Simulation summary

With HISS, we obtain for BeZnGe2As4 [I-4] a calculated Eg (direct) of 2.016 eV.